- Si: the Si(001) surface with 6 O added, structure 4a42e1: PBEsol ΔE vs. initial structure -0.09 eV